crystal, symmetry, case, theory, remark, result
Hf5TiN5, "C2/m, No. 12", -, r2SCAN, -, shear modulus 139 GPa; Young's modulus 351 GPa
Y3Zr2Sn2Sb(110) surface, "Cmcm, No. 63", -, r2SCAN, -, work function 4.28 eV
Sr2RuMoO8, "I-4, No. 82", -, HSE06, -, theoretical least direct gap 2.54 eV
VCrB8, Pmmm, "(201) surface, no spin", r2SCAN, -, surface energy 3.03 J/m2
Y2Sc2C3, "I2_13, No. 199", -, r²SCAN+rVV10, -, bulk modulus 79 GPa
Ba3(BO3)P(11-24) surface, "P6_3/mmc, No. 194", -, r2SCAN, -, ionization energy 1.87 eV
Hg3ZnF4, P21/c, -, r²SCAN+rVV10, -, shear modulus 17 GPa; Young's modulus 45 GPa
Li2TaAl, "F-43m, No. 216", -, r2SCAN, -, volume 15.7 Å³/atom
LiCuMgSiSe4, "I-4, No. 82", -, r²SCAN+rVV10, with most of the surface rearranged, mean surface energy of the equilibrium shape 0.60 J/m²; share of the equilibrium shape on its main form of face 34 %; flatness of the equilibrium shape 1.24; elongation of the equilibrium shape 1; sphericity of the equilibrium shape 0.94; formation energy of a 5 nm particle -0.761 eV per atom
TaWN3, R3m, -, r2SCAN, -, net magnetic moment 0.00 μB/atom
Nb2FeAl3, Cmcm, -, r2SCAN, -, volume 15.1 Å³/atom
VBO4, "I4_1/amd, No. 141", -, r2SCAN, -, density 4.40 g/cm³; energy above competing phases 164 meV/atom; cohesive energy 6.05 eV/atom